DFT results

1L WSSe (S side down) supported on Co (10-10) by r²SCAN+rVV10 with HSE06 band edges (remark: this method failed a lab check: a barrier's change between two contacts, against spectra) -> n-type SBH 0.546 eV, p-type SBH 1.384 eV
Ta2Ni on AlGaN2(10-10) by r²SCAN with HSE06 band edges (remark: this method failed its lab check) -> n-type SBH 2.24 eV, p-type SBH 1.94 eV
Pd4Se (110) [P-421c] contact to HoNiSb (110) [F-43m] by r²SCAN+rVV10 with HSE06 band edges (remark: this method failed a lab check: a barrier's change between two metals on one substrate; 4f levels left out) -> n-type SBH 0.30 eV, p-type SBH 0.11 eV
Ni2Si/Si (110) interface, with segregated Al by r²SCAN with HSE06 band edges (remark: this method failed its lab check) -> n-type SBH 0.41 eV, p-type SBH 0.70 eV
Ir on AlSb(001) by r²SCAN with HSE06 band edges (remark: this method failed a lab check: a barrier's change between two contacts on one III–V crystal; this method failed a lab check: a barrier's change between two nitrides or other such compounds on Si or Ge) -> n-type SBH 1.22 eV, p-type SBH 0.35 eV
Sc/Ge (100) interface by r²SCAN with HSE06 band edges -> n-type SBH 0.04 eV, p-type SBH 0.61 eV
MoO2 (100) [P42/mnm] contact to CaGa4O7 (100) [C2/c] by r²SCAN+rVV10 with HSE06 band edges (remark: this method failed a lab check: a barrier's change between two metals on one substrate) -> n-type SBH 0.91 eV, p-type SBH 3.57 eV
Nb3Ga2/Ga2AsSb (110) interface by r²SCAN with HSE06 band edges (remark: this method failed its lab check) -> n-type SBH 0.07 eV, p-type SBH 0.34 eV
4H-SiC covered by a-In0.6Nb0.4O1.9 by r²SCAN with hybrid band edges (remark: a learned potential made the glass; this method failed a lab check: barrier for electrons) -> conduction-band offset (In0.6Nb0.4O1.9 minus 4H-SiC) -1.008 eV
YZn12/ZnSe (110) interface by r²SCAN with HSE06 band edges (remark: this method failed its lab check) -> n-type SBH 0.53 eV, p-type SBH 1.76 eV
Pt/CdTe (001) interface by r²SCAN with HSE06 band edges (remark: this method failed a lab check: a barrier's change between two contacts on one III–V crystal; this method failed a lab check: a barrier's change between two nitrides or other such compounds on Si or Ge) -> n-type SBH 0.34 eV, p-type SBH 0.91 eV; vs observed: Pt on CdTe: Schottky barrier for electrons 0.76 eV (n-type), Schottky barrier for holes 0.75 eV (p-type)
Nb4N5 on GaAs(110) by r²SCAN with HSE06 band edges (remark: this method failed its lab check) -> n-type SBH 0.72 eV, p-type SBH 0.50 eV